Calculated properties

* NaSr2O6I (R-3): PBEsol lowest zone-center optical phonon frequency (negative if imaginary) 39.83 1/cm, orientationally averaged electronic relative permittivity εr,∞ 3.446, polarization-averaged long-wavelength refractive index 1.856, refractive index difference ne − no 0.002
* Al2Te3 (Cm): TPSSh theoretical bandgap 1.55 eV [lab value: Al2Te3 (phase not stated): band gap = 2.5 eV]
* Sc4InGaC2 (P-6m2): r²SCAN+SOC heat of formation -0.70 eV atom⁻¹
* GaAlAsSb (R3m): vdW-DF3-opt1 theoretical bandgap 0.00 eV
* Mg2Te3O (P2_1): HSE06 theoretical bandgap 1.64 eV
* Ta3VRh4 (I4/mmm): r²SCAN mean density of states in a window of roughly ±0.4 eV centred on EF 0.855 states/eV per atom, maximum phonon frequency at Γ (simulation cell) 233.0 1/cm, enthalpy of mixing ΔH_mix from the P4/mmm end members VRh and TaRh 10.19 meV per atom
* Cd4SSe2Te (P-4m2): PET-MAD-S 1.6 (machine-learned potential) Hill shear modulus 16.19 GPa, Hill Young's modulus EH 43.59 GPa, c11 74.48 GPa, c12 27.83 GPa, c13 41.01 GPa, c33 57.41 GPa
* Zn2Pb2Bi3As (C2): PBEsol heat of formation 0.15 eV atom⁻¹
* ordered LuTe0.5S0.5 (R3m): r²SCAN+SOC (remark: doubtful: the average over energy may be far from the value at the Fermi level itself, and can even change the other way) mean density of states in a window of roughly ±0.2 eV centred on EF 0.137 states/eV per atom
* LaAuSe2 (Pnnm), -1.5% (010) biaxial strain: PBEsol theoretical minimum direct band gap 1.333 eV
* Pd2In3 (P-3m1), +2.4% strain applied along the [0001] axis: optB88-vdW mean density of states in a window of roughly ±0.2 eV centred on EF 0.325 states/eV per atom, uniaxial normal stress (compression negative) 2.334 GPa
* BaSnF6 (Fm-3m): PET-MAD-S 1.6 (machine-learned potential) (remark: without LO-TO splitting) highest Γ-point phonon frequency 592 1/cm
* ordered InAs0.4Sb0.6 (Imm2): LDA (remark: doubtful: it includes the strain energy of another functional's geometry) heat of formation -0.11 eV atom⁻¹
* ZnAl2Se4 (I-42m), -2% (110) biaxial strain: HSE06 (remark: without LO-TO splitting) highest Γ-point phonon frequency 419 1/cm
* NbSnS2Se2 (P-6m2): HSE06+D3(BJ) mean density of states in a window of roughly ±0.2 eV centred on EF 0.440 states/eV per atom
* Al6P3As2Sb (P3m1): PBEsol bulk modulus 74 GPa